First-principles data

| Formula | Symmetry | System | Method | Result |
|---|---|---|---|---|
| Pb2SeTe | P-1 | neutral Pb-on-Te antisite (site 2 of 2), 24-atom cell | rSCAN | calculated electronic gap between occupied and empty levels 0.000 eV |
| Sn2AsBr | Pmn21 | sheet, 1 layer | vdW-DF-cx | E_vac − E_CBM 4.65 eV |